First-principles data

With RPBE//rev-vdW-DF2, we obtain for the reaction MoO2(acac)2* → MoO2(acac)* + acac* on Mo(321) (acac: acetylacetonate) (remark: the barrier may be far too high, as the path may not begin at the reactant's lowest pose; the saddle is mainly another motion than the bond's breaking) an activation barrier relative to the adsorbed reactant of 1.09 eV and a TS energy vs. gas-phase reactant of -2.19 eV.

Calculations on the reaction CHOH* → COH* + H* on Ru(10-15) with r2SCAN+rVV10//rev-vdW-DF2 (remark: the same calculation in rev-vdW-DF2 missed its lab check) yield an activation barrier relative to the adsorbed reactant of 0.32 eV.

Calculations on decomposition of adsorbed CF3C(O)CO to adsorbed CF3CO and adsorbed CO on the Rh(211) surface with RPBE//rev-vdW-DF2 yield an activation barrier relative to the adsorbed reactant of 0.58 eV.

Calculations on dissociation of adsorbed cyclo[CCH2CH2CHCH(O)CH2CH2CH] into cyclo[CCCH2CH2CH(O)CHCH2CH2]* and H* on Ir(211) with optB88-vdW//rev-vdW-DF2 (remark: the same calculation in rev-vdW-DF2 missed its lab check) yield an activation barrier relative to the adsorbed reactant of 0.38 eV.

Calculations on the dissociation of adsorbed SiFCH3 into adsorbed CH3 and SiF on the Si-terminated C54 TiSi2(111) surface with rev-vdW-DF2 (remark: this method missed its lab check; the surface itself rearranges) yield an activation barrier relative to the adsorbed reactant of 1.43 eV.

With optB88-vdW//rev-vdW-DF2, we obtain for CHCHCHC(ads) → CCHCHC(ads) + H(ads) on Al-terminated γ-TiAl(110) (remark: the same calculation in rev-vdW-DF2 missed its lab check) an activation barrier relative to the adsorbed reactant of 0.65 eV.

Calculations on the reaction TaCp(CO)2* → TaCp(CO)* + CO* on Al-terminated Al3Ta(110) with optB88-vdW//rev-vdW-DF2 (remark: the same calculation in rev-vdW-DF2 missed its lab check) yield an activation barrier relative to the adsorbed reactant of 0.60 eV.

Calculations on the reaction Al(CH2CHCH2)Cl* → Al(CH2CHCH2)* + Cl* on Al/Ni-terminated NiAl(110) with rev-vdW-DF2 (remark: this method missed its lab check) yield an activation barrier relative to the adsorbed reactant of 0.67 eV.

Calculations on *CHCHCHCHC → *CHCCHCHC + *H on theta-CuAl2(001) (Al-terminated) with RPBE//rev-vdW-DF2 yield an activation barrier relative to the adsorbed reactant of 0.68 eV.

Calculations on RhCl(CO)2(ads) → Rh(CO)2(ads) + Cl(ads) on Si-terminated RhSi(011) (MnP type, axes b < a < c) with optB88-vdW//rev-vdW-DF2 (remark: the same calculation in rev-vdW-DF2 missed its lab check; it probably has a faster way to split) yield an activation barrier relative to the adsorbed reactant of 0.09 eV and a TS energy vs. gas-phase reactant of -3.36 eV.